DFT results

- K2CuTe2 [C2/m]: r2SCAN+rVV10 C_abs/V of a small sphere in water (400–700 nm) 4.4 μm²/μm³, C_abs/V of a small sphere in water (700–1350 nm) 22 μm²/μm³
- L21 ScPd2Ga: r2SCAN meta-GGA C_abs/V of a small sphere in water (400–700 nm) 24 μm²/μm³, C_abs/V of a small sphere in water (700–1350 nm) 5.5 μm²/μm³